DFT results

At the harmonic transition-state theory on rev-vdW-DF2 level, the loss of one H atom from adsorbed CH2C(C)C(CH)CH2 to the Ru(10-15) surface, leaving CH2C(C)C(C)CH2* and H* (remark: this method missed its lab check on barriers) shows a log10 of the forward rate constant in s⁻¹ (200 °C) of 10.1, a log10 of the forward rate constant in s⁻¹ (300 °C) of 10.7, a log10 of the forward rate constant in s⁻¹ (400 °C) of 11.1 and a log10 of the backward rate constant in s⁻¹ (300 °C, per site at unit coverages) of 5.5. According to harmonic transition-state theory on r²SCAN+rVV10//rev-vdW-DF2, the elementary step cyclo[CCCCHCH]_ads → CCHCHCC_ads at the Al/Ir-terminated IrAl(110) surface (remark: the same calculation in rev-vdW-DF2 missed its lab check on barriers) has a log10 of the forward rate constant in s⁻¹ (200 °C) of 4.9, a log10 of the forward rate constant in s⁻¹ (300 °C) of 6.4, a log10 of the forward rate constant in s⁻¹ (400 °C) of 7.5 and a log10 of the backward rate constant in s⁻¹ (300 °C) of -2.0. At the harmonic transition-state theory on r²SCAN+rVV10//rev-vdW-DF2 level, MoCl5* + SiCl3* → MoCl4* + SiCl4* on Mo3Si(110) (Si termination) (remark: the same calculation in rev-vdW-DF2 missed its lab check on barriers) shows a log10 of the forward rate constant in s⁻¹ (200 °C, per site at unit coverages) of 4.0, a log10 of the forward rate constant in s⁻¹ (300 °C, per site at unit coverages) of 5.4 and a log10 of the forward rate constant in s⁻¹ (400 °C, per site at unit coverages) of 6.5. According to harmonic transition-state theory on optB88-vdW//rev-vdW-DF2, NH2NH(a) → NH2(a) + NH(a) on the rhodium (111) surface (remark: the same calculation in rev-vdW-DF2 missed its lab check on barriers) has a log10 of the forward rate constant in s⁻¹ (200 °C) of 7.4, a log10 of the forward rate constant in s⁻¹ (300 °C) of 8.5, a log10 of the forward rate constant in s⁻¹ (400 °C) of 9.3 and a log10 of the backward rate constant in s⁻¹ (300 °C, per site at unit coverages) of -2.9. At the harmonic transition-state theory on r²SCAN+rVV10//rev-vdW-DF2 level, the reaction NbCp(CO)2* → NbCp(CO)* + CO* on Si-terminated NbSi2(10-12) (remark: the same calculation in rev-vdW-DF2 missed its lab check on barriers; the surface itself rearranges) shows a log10 of the forward rate constant in s⁻¹ (200 °C) of 8.1, a log10 of the forward rate constant in s⁻¹ (300 °C) of 8.9, a log10 of the forward rate constant in s⁻¹ (400 °C) of 9.5 and a log10 of the backward rate constant in s⁻¹ (300 °C, per site at unit coverages) of 4.2. According to harmonic transition-state theory on rev-vdW-DF2, the reaction MoF4* → MoF3* + F* on Mo/Si-terminated tetragonal MoSi2(110) (remark: this method missed its lab check on barriers) has a log10 of the forward rate constant in s⁻¹ (200 °C) of 3.8, a log10 of the forward rate constant in s⁻¹ (300 °C) of 5.4, a log10 of the forward rate constant in s⁻¹ (400 °C) of 6.5 and a log10 of the backward rate constant in s⁻¹ (300 °C, per site at unit coverages) of 5.9. According to harmonic transition-state theory on r²SCAN+rVV10//rev-vdW-DF2, the reaction Ni(iPr-amd)* → Ni(CH3CH(CH2)NC(CH3)NCH(CH3)CH3)* + H* on Al/Ni-terminated NiAl(110) (iPr-amd: N,N'-diisopropylacetamidinate) (remark: the same calculation in rev-vdW-DF2 missed its lab check on barriers; the barrier may be too low, as DFT didn't follow the whole path) has a log10 of the forward rate constant in s⁻¹ (200 °C) of 6.3, a log10 of the forward rate constant in s⁻¹ (300 °C) of 7.4, a log10 of the forward rate constant in s⁻¹ (400 °C) of 8.2 and a log10 of the backward rate constant in s⁻¹ (300 °C, per site at unit coverages) of 9.2. At the harmonic transition-state theory on RPBE//rev-vdW-DF2 level, the reaction Ta(HCl)N* → TaN* + HCl* on N-terminated ε-TaN(10-11) (remark: freeing the products takes more than this barrier; only an estimate, as no saddle converged; a reactant or product has no intact minimum) shows a log10 of the forward rate constant in s⁻¹ (200 °C) of 12.9, a log10 of the forward rate constant in s⁻¹ (300 °C) of 12.9 and a log10 of the forward rate constant in s⁻¹ (400 °C) of 12.9. According to harmonic transition-state theory on rev-vdW-DF2, *CH3OH + *O → *CH3O + *OH on Mo(110) (remark: this method missed its lab check on barriers; a lower minimum lies just before the saddle) has a log10 of the forward rate constant in s⁻¹ (200 °C, per site at unit coverages) of 11.4, a log10 of the forward rate constant in s⁻¹ (300 °C, per site at unit coverages) of 11.5 and a log10 of the forward rate constant in s⁻¹ (400 °C, per site at unit coverages) of 11.6. At the harmonic transition-state theory on optB88-vdW//rev-vdW-DF2 level, the reaction SiClN(CH3)2* → SiN(CH3)2* + Cl* on Si-terminated C49-TiSi2(021) (axes a < c < b) (remark: the same calculation in rev-vdW-DF2 missed its lab check on barriers) shows a log10 of the forward rate constant in s⁻¹ (200 °C) of 8.3, a log10 of the forward rate constant in s⁻¹ (300 °C) of 9.3, a log10 of the forward rate constant in s⁻¹ (400 °C) of 10.0 and a log10 of the backward rate constant in s⁻¹ (300 °C, per site at unit coverages) of 4.1. At the harmonic transition-state theory on optB88-vdW//rev-vdW-DF2 level, the dissociation of adsorbed Hf(NH2)Cl3 into adsorbed Hf(NH)Cl3 and H on the Hf/N-terminated HfN(100) surface (remark: the same calculation in rev-vdW-DF2 missed its lab check on barriers; the program warned about an electronic state) shows a log10 of the forward rate constant in s⁻¹ (200 °C) of 0.1, a log10 of the forward rate constant in s⁻¹ (300 °C) of 2.4, a log10 of the forward rate constant in s⁻¹ (400 °C) of 4.0 and a log10 of the backward rate constant in s⁻¹ (300 °C, per site at unit coverages) of -2.7. According to harmonic transition-state theory on optB88-vdW//rev-vdW-DF2, the elementary step *AlH(Me-amd) → *AlH + *Me-amd on Ir(111) (Me-amd: N,N'-dimethylacetamidinate) (remark: the same calculation in rev-vdW-DF2 missed its lab check on barriers; a bond is so stretched that an adsorbate may be little more than its pieces) has a log10 of the forward rate constant in s⁻¹ (200 °C) of 2.6, a log10 of the forward rate constant in s⁻¹ (300 °C) of 3.9 and a log10 of the forward rate constant in s⁻¹ (400 °C) of 4.8. At the harmonic transition-state theory on RPBE//rev-vdW-DF2 level, SiH2F_ads → SiH2_ads + F_ads on silicon-terminated Mo5Si3(110) shows a log10 of the forward rate constant in s⁻¹ (200 °C) of -0.8, a log10 of the forward rate constant in s⁻¹ (300 °C) of 1.5, a log10 of the forward rate constant in s⁻¹ (400 °C) of 3.2 and a log10 of the backward rate constant in s⁻¹ (300 °C, per site at unit coverages) of 5.9. According to harmonic transition-state theory on optB88-vdW//rev-vdW-DF2, the surface reaction WCl5(ads) + SiI3(ads) → WCl4(ads) + SiClI3(ads) on Si-terminated tetragonal WSi2(112) (remark: the same calculation in rev-vdW-DF2 missed its lab check on barriers; a much lower path may exist; a reactant or product has no intact minimum; further bonds break past the saddle) has a log10 of the forward rate constant in s⁻¹ (200 °C, per site at unit coverages) of 0.2, a log10 of the forward rate constant in s⁻¹ (300 °C, per site at unit coverages) of 2.4 and a log10 of the forward rate constant in s⁻¹ (400 °C, per site at unit coverages) of 4.0. At the harmonic transition-state theory on r²SCAN+rVV10//rev-vdW-DF2 level, the reaction Ti(N(CH3)2)2(Cp)* → Ti(N(CH3)2)(Cp)* + N(CH3)2* on Al-terminated γ-TiAl(110) (remark: the same calculation in rev-vdW-DF2 missed its lab check on barriers; the energy of spin polarization is rev-vdW-DF2's; the program warned about an electronic state; the slab's lower magnetic state isn't used) shows a log10 of the forward rate constant in s⁻¹ (200 °C) of 6.0, a log10 of the forward rate constant in s⁻¹ (300 °C) of 7.3, a log10 of the forward rate constant in s⁻¹ (400 °C) of 8.2 and a log10 of the backward rate constant in s⁻¹ (300 °C, per site at unit coverages) of 4.0. According to harmonic transition-state theory on optB88-vdW//rev-vdW-DF2, the dissociation of adsorbed CH3C(C)NC into adsorbed CH2C(C)NC and H on the Co/Si-terminated CoSi(100) surface (remark: the same calculation in rev-vdW-DF2 missed its lab check on barriers) has a log10 of the forward rate constant in s⁻¹ (200 °C) of 5.7, a log10 of the forward rate constant in s⁻¹ (300 °C) of 6.9, a log10 of the forward rate constant in s⁻¹ (400 °C) of 7.8 and a log10 of the backward rate constant in s⁻¹ (300 °C, per site at unit coverages) of 9.2. At the harmonic transition-state theory on RPBE//rev-vdW-DF2 level, the reaction MoI* + H* → Mo* + HI* on Mo/N-terminated β-Mo2N(001) (remark: only an estimate, as no saddle converged) shows a log10 of the forward rate constant in s⁻¹ (200 °C, per site at unit coverages) of -10.3, a log10 of the forward rate constant in s⁻¹ (300 °C, per site at unit coverages) of -6.2, a log10 of the forward rate constant in s⁻¹ (400 °C, per site at unit coverages) of -3.3 and a log10 of the backward rate constant in s⁻¹ (300 °C, per site at unit coverages) of 11.5. According to harmonic transition-state theory on r²SCAN+rVV10//rev-vdW-DF2, the reaction Ni(Me-amd)2* → Ni(CH3NC(CH3)NCH2)(Me-amd)* + H* on Ni/Si-terminated NiSi(111) (Me-amd: N,N'-dimethylacetamidinate) (remark: the same calculation in rev-vdW-DF2 missed its lab check on barriers) has a log10 of the forward rate constant in s⁻¹ (200 °C) of -2.0, a log10 of the forward rate constant in s⁻¹ (300 °C) of 0.5, a log10 of the forward rate constant in s⁻¹ (400 °C) of 2.3, a log10 of the backward rate constant in s⁻¹ (300 °C, per site at unit coverages) of -11.0 and a log10 of the reaction probability per collision from the gas (300 °C) of 0.0. At the harmonic transition-state theory on rev-vdW-DF2 level, N(CH3)2* + NH3* -> HN(CH3)2* + NH2* on N/Ti-terminated TiN (100) (remark: this method missed its lab check on barriers; a lower minimum lies just before the saddle) shows a log10 of the forward rate constant in s⁻¹ (200 °C, per site at unit coverages) of 10.8, a log10 of the forward rate constant in s⁻¹ (300 °C, per site at unit coverages) of 11.1 and a log10 of the forward rate constant in s⁻¹ (400 °C, per site at unit coverages) of 11.4. At the harmonic transition-state theory on r²SCAN+rVV10//rev-vdW-DF2 level, Pt(CH3)2(CO)* → Pt(CH3)2* + CO* on Si-terminated PtSi(011) (lattice parameters b < a < c) (remark: the same calculation in rev-vdW-DF2 missed its lab check on barriers) shows a log10 of the forward rate constant in s⁻¹ (200 °C) of 9.0, a log10 of the forward rate constant in s⁻¹ (300 °C) of 9.6 and a log10 of the forward rate constant in s⁻¹ (400 °C) of 10.1. According to harmonic transition-state theory on optB88-vdW//rev-vdW-DF2, the dissociation of adsorbed Al(CH3)2Br into adsorbed Al(CH3)Br and CH3 on the Al-terminated Al3Ta(110) surface (remark: the same calculation in rev-vdW-DF2 missed its lab check on barriers; no saddle was found on the path) has a log10 of the forward rate constant in s⁻¹ (200 °C) of 12.2, a log10 of the forward rate constant in s⁻¹ (300 °C) of 12.7, a log10 of the forward rate constant in s⁻¹ (400 °C) of 13.0, a log10 of the backward rate constant in s⁻¹ (300 °C, per site at unit coverages) of 13.1 and a log10 of the reaction probability per collision from the gas (300 °C) of 0.0. According to harmonic transition-state theory on r²SCAN+rVV10//rev-vdW-DF2, the reaction CH2C(C)CH* → CH2CC* + CH* on Ru/Si-terminated CsCl-type RuSi(110) (remark: the same calculation in rev-vdW-DF2 missed its lab check on barriers) has a log10 of the forward rate constant in s⁻¹ (200 °C) of 4.4, a log10 of the forward rate constant in s⁻¹ (300 °C) of 6.1, a log10 of the forward rate constant in s⁻¹ (400 °C) of 7.3 and a log10 of the backward rate constant in s⁻¹ (300 °C, per site at unit coverages) of 6.7. According to harmonic transition-state theory on RPBE//rev-vdW-DF2, *CH3CH(C)NCHC + *O → *CH3C(C)NCHC + *OH on Ni(111) has a log10 of the forward rate constant in s⁻¹ (200 °C, per site at unit coverages) of 3.9, a log10 of the forward rate constant in s⁻¹ (300 °C, per site at unit coverages) of 5.5, a log10 of the forward rate constant in s⁻¹ (400 °C, per site at unit coverages) of 6.7 and a log10 of the backward rate constant in s⁻¹ (300 °C, per site at unit coverages) of 1.7. According to harmonic transition-state theory on RPBE//rev-vdW-DF2, the loss of one Cl atom from adsorbed BHCl2 to the Co(0001) surface, leaving BHCl* and Cl* has a log10 of the forward rate constant in s⁻¹ (200 °C) of 11.2, a log10 of the forward rate constant in s⁻¹ (300 °C) of 11.5, a log10 of the forward rate constant in s⁻¹ (400 °C) of 11.7, a log10 of the backward rate constant in s⁻¹ (300 °C, per site at unit coverages) of 5.4 and a log10 of the reaction probability per collision from the gas (300 °C) of -0.9. According to harmonic transition-state theory on rev-vdW-DF2, the reaction SiHCl* → SiCl* + H* on Ni-terminated δ-Ni2Si(100) (axes b < a < c) (remark: this method missed its lab check on barriers) has a log10 of the forward rate constant in s⁻¹ (200 °C) of 11.1, a log10 of the forward rate constant in s⁻¹ (300 °C) of 11.5, a log10 of the forward rate constant in s⁻¹ (400 °C) of 11.8 and a log10 of the backward rate constant in s⁻¹ (300 °C, per site at unit coverages) of 12.0. According to harmonic transition-state theory on rev-vdW-DF2, CH3NH2* → CH3* + NH2* on Al/Rh-terminated RhAl(110) (remark: this method missed its lab check on barriers) has a log10 of the forward rate constant in s⁻¹ (200 °C) of -6.4, a log10 of the forward rate constant in s⁻¹ (300 °C) of -3.1, a log10 of the forward rate constant in s⁻¹ (400 °C) of -0.7, a log10 of the backward rate constant in s⁻¹ (300 °C, per site at unit coverages) of -3.3 and a log10 of the reaction probability per collision from the gas (300 °C) of -10.9. According to harmonic transition-state theory on optB88-vdW//rev-vdW-DF2, the loss of one I atom from adsorbed SiH2I to the Cu(111) surface, leaving SiH2* and I* (remark: the same calculation in rev-vdW-DF2 missed its lab check on barriers) has a log10 of the forward rate constant in s⁻¹ (200 °C) of 12.7, a log10 of the forward rate constant in s⁻¹ (300 °C) of 12.7, a log10 of the forward rate constant in s⁻¹ (400 °C) of 12.6 and a log10 of the backward rate constant in s⁻¹ (300 °C, per site at unit coverages) of 11.9. According to harmonic transition-state theory on r²SCAN+rVV10//rev-vdW-DF2, the reaction SiCH3* + H* → CH4* + Si* on Si-terminated NiSi2(111) (remark: the same calculation in rev-vdW-DF2 missed its lab check on barriers) has a log10 of the forward rate constant in s⁻¹ (200 °C, per site at unit coverages) of -7.2, a log10 of the forward rate constant in s⁻¹ (300 °C, per site at unit coverages) of -3.6, a log10 of the forward rate constant in s⁻¹ (400 °C, per site at unit coverages) of -1.0 and a log10 of the backward rate constant in s⁻¹ (300 °C, per site at unit coverages) of -4.2. At the harmonic transition-state theory on rev-vdW-DF2 level, the reaction Sc(Me-amd)Cp2* + H* → ScCp2* + HMe-amd* on Al/Sc-terminated Al3Sc(111) (HMe-amd: N,N'-dimethylacetamidine, Me-amd: N,N'-dimethylacetamidinate) (remark: this method missed its lab check on barriers; only an estimate, as no saddle converged) shows a log10 of the forward rate constant in s⁻¹ (200 °C, per site at unit coverages) of -15.1, a log10 of the forward rate constant in s⁻¹ (300 °C, per site at unit coverages) of -10.2, a log10 of the forward rate constant in s⁻¹ (400 °C, per site at unit coverages) of -6.7 and a log10 of the backward rate constant in s⁻¹ (300 °C, per site at unit coverages) of -6.8. At the harmonic transition-state theory on optB88-vdW//rev-vdW-DF2 level, TiBr4* + AlCl2* → AlBrCl2* + TiBr3* on Al3Ti(110) (Al termination) (remark: the same calculation in rev-vdW-DF2 missed its lab check on barriers; the program warned about an electronic state) shows a log10 of the forward rate constant in s⁻¹ (200 °C, per site at unit coverages) of 9.8, a log10 of the forward rate constant in s⁻¹ (300 °C, per site at unit coverages) of 10.2, a log10 of the forward rate constant in s⁻¹ (400 °C, per site at unit coverages) of 10.5 and a log10 of the backward rate constant in s⁻¹ (300 °C, per site at unit coverages) of 10.3. According to harmonic transition-state theory on rev-vdW-DF2, SiFI3* → SiI3* + F* on the Si-terminated TaSi2(10-12) surface (remark: this method missed its lab check on barriers; the path may rise further; only an estimate, as no saddle converged; further bonds break past the saddle) has a log10 of the forward rate constant in s⁻¹ (200 °C) of 8.2, a log10 of the forward rate constant in s⁻¹ (300 °C) of 8.9, a log10 of the forward rate constant in s⁻¹ (400 °C) of 9.4, a log10 of the backward rate constant in s⁻¹ (300 °C, per site at unit coverages) of 0.3 and a log10 of the reaction probability per collision from the gas (300 °C) of -3.1. According to harmonic transition-state theory on RPBE//rev-vdW-DF2, the formation of C5H5* and SiH2* from cyclo[CH(SiH2)CHCHCHCH]* on IrSi(011) with Si termination (lattice constants b < a < c) (remark: the saddle is mainly another motion than the bond's breaking) has a log10 of the forward rate constant in s⁻¹ (200 °C) of 6.3, a log10 of the forward rate constant in s⁻¹ (300 °C) of 7.5, a log10 of the forward rate constant in s⁻¹ (400 °C) of 8.4 and a log10 of the backward rate constant in s⁻¹ (300 °C, per site at unit coverages) of 7.1.